Ga2Se3 [R3m] | r²SCAN+rVV10 | DOS effective mass of electrons mde 0.79 mₑ | electron effective mass in the lightest direction 0.31 mₑ | maximum directional electron effective mass 0.42 mₑ | CB to CB+1 separation ΔE at the CBM k-point 1.07 eV | density of states effective mass of holes mdh 4.01 mₑ | minimum eigenvalue of the hole effective-mass tensor 0.43 mₑ
AuAlS2 [R-3m] | r²SCAN | DOS effective mass of electrons mde 0.78 mₑ | electron effective mass in the lightest direction 0.28 mₑ | maximum directional electron effective mass 0.46 mₑ | CB to CB+1 separation ΔE at the CBM k-point 2.19 eV | density of states effective mass of holes mdh 2.72 mₑ | minimum eigenvalue of the hole effective-mass tensor 0.65 mₑ
α-TiNBr [Pmmn] | r²SCAN | DOS effective mass of electrons mde 1.27 mₑ | r2SCAN conduction-band effective mass in the lightest direction 0.23 mₑ | CB to CB+1 separation ΔE at the CBM k-point 1.39 eV | density of states effective mass of holes mdh 1.15 mₑ | minimum eigenvalue of the hole effective-mass tensor 0.21 mₑ | energy separation between the highest and second-highest valence bands at the VBM k-point 0.20 eV
La2CoMnO6 [C2/m] | r²SCAN | DOS effective mass of electrons mde 0.81 mₑ | electron effective mass in the lightest direction 1.04 mₑ | maximum directional electron effective mass 1.92 mₑ | CB to CB+1 separation ΔE at the CBM k-point 0.91 eV | density of states effective mass of holes mdh 5.14 mₑ | minimum eigenvalue of the hole effective-mass tensor 3.74 mₑ
CaFeZnAs2 [P21/c] | r²SCAN | DOS effective mass of electrons mde 2.07 mₑ | electron effective mass in the lightest direction 0.73 mₑ | maximum directional electron effective mass 2.14 mₑ | CB to CB+1 separation ΔE at the CBM k-point 0.40 eV | density of states effective mass of holes mdh 4.80 mₑ | minimum eigenvalue of the hole effective-mass tensor 1.51 mₑ
Ge2SiSe4 [Pc] | r²SCAN | DOS effective mass of electrons mde 1.58 mₑ | electron effective mass in the lightest direction 0.61 mₑ | maximum directional electron effective mass 1.62 mₑ | CB to CB+1 separation ΔE at the CBM k-point 0.60 eV | density of states effective mass of holes mdh 1.61 mₑ | minimum eigenvalue of the hole effective-mass tensor 0.21 mₑ
Na2Li(SH)3 [Cm] | r²SCAN+rVV10 | DOS effective mass of electrons mde 0.49 mₑ | electron effective mass in the lightest direction 0.38 mₑ | maximum directional electron effective mass 0.67 mₑ | CB to CB+1 separation ΔE at the CBM k-point 0.69 eV | density of states effective mass of holes mdh 2.91 mₑ | minimum eigenvalue of the hole effective-mass tensor 1.02 mₑ
defect chalcopyrite HgAl2S4 | r²SCAN | DOS effective mass of electrons mde 0.29 mₑ | electron effective mass in the lightest direction 0.25 mₑ | maximum directional electron effective mass 0.43 mₑ | CB to CB+1 separation ΔE at the CBM k-point 1.51 eV | density of states effective mass of holes mdh 6.71 mₑ | minimum eigenvalue of the hole effective-mass tensor 2.29 mₑ
Ga4Al2O9 [C2/m] | r²SCAN | DOS effective mass of electrons mde 0.34 mₑ | electron effective mass in the lightest direction 0.32 mₑ | maximum directional electron effective mass 0.38 mₑ | CB to CB+1 separation ΔE at the CBM k-point 1.32 eV | density of states effective mass of holes mdh 5.81 mₑ | minimum eigenvalue of the hole effective-mass tensor 3.22 mₑ
Sr2PdO3 [Immm] | r²SCAN | DOS effective mass of electrons mde 2.06 mₑ | electron effective mass in the lightest direction 0.18 mₑ | maximum directional electron effective mass 13.09 mₑ | CB to CB+1 separation ΔE at the CBM k-point 2.94 eV | density of states effective mass of holes mdh 6.44 mₑ | minimum eigenvalue of the hole effective-mass tensor 0.65 mₑ
TlAu3S2 [P-3m1] | r²SCAN+rVV10 | DOS effective mass of electrons mde 0.74 mₑ | electron effective mass in the lightest direction 0.23 mₑ | maximum directional electron effective mass 0.76 mₑ | CB to CB+1 separation ΔE at the CBM k-point 2.08 eV | density of states effective mass of holes mdh 1.62 mₑ | minimum eigenvalue of the hole effective-mass tensor 0.54 mₑ
cubic perovskite RbMnCl3 | r²SCAN+U+rVV10 | DOS effective mass of electrons mde 1.91 mₑ | closest approach in energy of the next band to the lowest conduction band in the vicinity of the CBM 0.16 eV | electron effective mass in the lightest direction 0.92 mₑ | maximum directional electron effective mass 0.92 mₑ | CB to CB+1 separation ΔE at the CBM k-point 0.29 eV | density of states effective mass of holes mdh 12.73 mₑ
CsH [Pm-3m] | r²SCAN+rVV10 | DOS effective mass of electrons mde 1.20 mₑ | electron effective mass in the lightest direction 0.54 mₑ | maximum directional electron effective mass 0.54 mₑ | CB to CB+1 separation ΔE at the CBM k-point 0.00 eV | density of states effective mass of holes mdh 0.51 mₑ | minimum eigenvalue of the hole effective-mass tensor 0.54 mₑ
PbSi3O8 [Immm] | r²SCAN | DOS effective mass of electrons mde 0.35 mₑ | electron effective mass in the lightest direction 0.29 mₑ | maximum directional electron effective mass 0.49 mₑ | CB to CB+1 separation ΔE at the CBM k-point 2.21 eV | density of states effective mass of holes mdh 1.60 mₑ | minimum eigenvalue of the hole effective-mass tensor 1.19 mₑ
Ca2MnCdSb2F2 [P-4m2] | r²SCAN | DOS effective mass of electrons mde 1.10 mₑ | electron effective mass in the lightest direction 0.83 mₑ | maximum directional electron effective mass 3.86 mₑ | CB to CB+1 separation ΔE at the CBM k-point 0.14 eV | density of states effective mass of holes mdh 1.03 mₑ | minimum eigenvalue of the hole effective-mass tensor 0.24 mₑ
chalcopyrite CdGeP2 [I-42d] | r²SCAN | DOS effective mass of electrons mde 0.11 mₑ | electron effective mass in the lightest direction 0.10 mₑ | maximum directional electron effective mass 0.12 mₑ | CB to CB+1 separation ΔE at the CBM k-point 0.41 eV | density of states effective mass of holes mdh 0.35 mₑ | minimum eigenvalue of the hole effective-mass tensor 0.22 mₑ
CaGaSnH [P3m1] | r²SCAN+rVV10 | DOS effective mass of electrons mde 0.64 mₑ | electron effective mass in the lightest direction 0.23 mₑ | maximum directional electron effective mass 0.34 mₑ | CB to CB+1 separation ΔE at the CBM k-point 1.94 eV | density of states effective mass of holes mdh 0.31 mₑ | minimum eigenvalue of the hole effective-mass tensor 0.12 mₑ
Tl2NiMnO6 [R3] | r²SCAN+U | DOS effective mass of electrons mde 0.21 mₑ | closest approach in energy of the next band to the lowest conduction band in the vicinity of the CBM 1.42 eV | electron effective mass in the lightest direction 0.25 mₑ | maximum directional electron effective mass 0.36 mₑ | CB to CB+1 separation ΔE at the CBM k-point 2.11 eV | density of states effective mass of holes mdh 3.93 mₑ
LuAsOI [P-3m1] | r²SCAN | DOS effective mass of electrons mde 0.20 mₑ | electron effective mass in the lightest direction 0.11 mₑ | maximum directional electron effective mass 0.89 mₑ | CB to CB+1 separation ΔE at the CBM k-point 1.04 eV | density of states effective mass of holes mdh 2.59 mₑ | minimum eigenvalue of the hole effective-mass tensor 1.00 mₑ
CdIn2Te3Se [P1] | r²SCAN+rVV10 | DOS effective mass of electrons mde 0.14 mₑ | electron effective mass in the lightest direction 0.12 mₑ | maximum directional electron effective mass 0.19 mₑ | CB to CB+1 separation ΔE at the CBM k-point 0.93 eV | density of states effective mass of holes mdh 1.30 mₑ | minimum eigenvalue of the hole effective-mass tensor 0.42 mₑ
Cd7In2Te10 [C2] | r²SCAN+rVV10 | DOS effective mass of electrons mde 0.11 mₑ | electron effective mass in the lightest direction 0.12 mₑ | maximum directional electron effective mass 0.12 mₑ | CB to CB+1 separation ΔE at the CBM k-point 1.22 eV | density of states effective mass of holes mdh 1.37 mₑ | minimum eigenvalue of the hole effective-mass tensor 0.43 mₑ
RuAsP [P2/m] | r²SCAN | DOS effective mass of electrons mde 1.41 mₑ | electron effective mass in the lightest direction 0.44 mₑ | maximum directional electron effective mass 1.98 mₑ | CB to CB+1 separation ΔE at the CBM k-point 0.64 eV | density of states effective mass of holes mdh 0.45 mₑ | minimum eigenvalue of the hole effective-mass tensor 0.18 mₑ
NaYZnSe3 [Cmcm] | r²SCAN+rVV10 | DOS effective mass of electrons mde 0.85 mₑ | electron effective mass in the lightest direction 0.30 mₑ | maximum directional electron effective mass 1.11 mₑ | CB to CB+1 separation ΔE at the CBM k-point 0.36 eV | density of states effective mass of holes mdh 2.74 mₑ | minimum eigenvalue of the hole effective-mass tensor 0.52 mₑ
Ba2GaSbO6 [Fm-3m] | r²SCAN | DOS effective mass of electrons mde 0.18 mₑ | electron effective mass in the lightest direction 0.19 mₑ | maximum directional electron effective mass 0.19 mₑ | CB to CB+1 separation ΔE at the CBM k-point 4.63 eV | density of states effective mass of holes mdh 6.41 mₑ | minimum eigenvalue of the hole effective-mass tensor 1.90 mₑ